Computed values

- isolated Ta⁰–Hg⁰ atom pair, lowest state found, referenced to the free atoms: scalar-relativistic ωB97M-V (remark: not checked against measurements; lacks spin-orbit coupling, which matters here) interaction energy (2 Å apart) 5.263 eV, interaction energy (2.2 Å apart) 2.159 eV, interaction energy (2.4 Å apart) 0.742 eV, interaction energy (2.6 Å apart) 0.129 eV, interaction energy (2.8 Å apart) -0.110 eV